Crystal; Symmetry; Method; Result
K4PtAs2; R-3m; r2SCAN+rVV10; formation energy -0.51 eV/atom
Zn3Ga4; R-3; DFT (r2SCAN); "real part ε_1 of the complex permittivity for 633 nm light -52; imaginary relative permittivity (2nk) at 633 nm 15"
Ga5Al2; C2/c; DFT (r2SCAN); "position of the reflectivity dip 650 nm; reflectance at the dip 82 %"
La5Te7; C2/m; r2SCAN+rVV10; "average Bader volume of La 24.1 Å3; average Bader volume of Te 45.4 Å3"
PbCr5Se8; C2/m; DFT (r2SCAN); "Pb 6s orbital occupancy per atom 1.9; occupied Pb 6s band center relative to the Fermi level -8.39 eV; Pb 6p orbital occupancy per atom 1.7; Cr 3d orbital occupancy per atom 4.8; occupied Cr 3d band center relative to the Fermi level -2.86 eV; Se 4p orbital occupancy per atom 4.6"
TlCuRhBr6; C2; r2SCAN+rVV10; "calculated minimum direct energy gap 0.37 eV; calculated E_g^SOC 0.31 eV"
ZnNiMnTe3; P21/m; r2SCAN+rVV10; "electric field gradient (EFG) V_zz at zinc nuclei -1.41 ×10²¹ V/m²; EFG asymmetry parameter η at the Zn site 0.49; size of the Zn NMR quadrupolar coupling C_Q 4.17 MHz; highest Zn NQR frequency 1.20 MHz; electric field gradient (EFG) V_zz at nickel nuclei 1.34 ×10²¹ V/m²; EFG asymmetry parameter η at the Ni site 0.87"
Y2IrCu3Ge4; P-4m2; DFT (r2SCAN); "shear modulus μ 36.3 GPa; E-modulus 98.9 GPa; transverse contraction ratio 0.36; theoretical density 8.32 g/cm³; bulk modulus 120 GPa; A^U 0.06"
PuTa2O7; C2/m; r2SCAN+U; formation energy -3.33 eV/atom
Ca2AuZn3Al4; P-4m2; DFT (r2SCAN); "ω_p 5.94 eV; √⟨v_F²⟩ 8.61 ×10⁵ m/s; ρ_0 × λ 12.3 ×10⁻¹⁶ Ω m²; minimum plasma energy ħω_p 5.41 eV; maximum Drude plasma frequency 6.19 eV; electrical resistivity times electron mean free path (ρ·λ) for transport along the best axis 11.2 ×10⁻¹⁶ Ω m²"
Li2Mg2PdCuSn2; P-4m2; DFT (r2SCAN); "optical reflectivity R at 450 nm 60 %; optical reflectivity R at 550 nm 48 %; optical reflectivity R at 633 nm 39 %; optical reflectivity R at 650 nm 36 %"
Ca2Rh4IrB4; Fmmm; DFT (r2SCAN); volume per atom 13.6 Å³ per atom